First-principles data

Compound & Space group & Theory & Calculated VBM–CBM gap [eV] & experiment \\
\hline
Hf4NiZn & P4/mcc & r2SCAN & 0.00 & - \\
Li2Sn(BO3)2 & P-3 & HSE06 & 5.73 & - \\
NbS2 & Cmcm & HSE06 & 0.49 & NbS2 (phase not stated): band gap 0 eV (a metal, no gap) \\
Pd4Pt5Zn & P4/mmm & r2SCAN & 0.00 & - \\
HfPtZn11 & C2/m & r2SCAN & 0.00 & - \\
PbMnH2Cl8 & C2/m & HSE06 & 1.80 & - \\
Ba2LaInTe5 & Cmc21 & HSE06 & 1.33 & - \\
FrCoTiOF5 & Imma & r2SCAN+U & 2.83 & - \\